DFT results

Crystal & Symmetry & System & Theory & Remark & Surface energy [J m-2] \\
\hline
FeNiB₂ (010) & P2₁/m & 6.0 Å thick film & DFT (r2SCAN) & doubtful: it includes the strain energy of another functional's geometry & 3.11 \\
rhombohedral Sb & R-3m & (11-20) surface, 6.6 Å film & MACE-MPA-0 (machine-learned potential) & - & 0.41 \\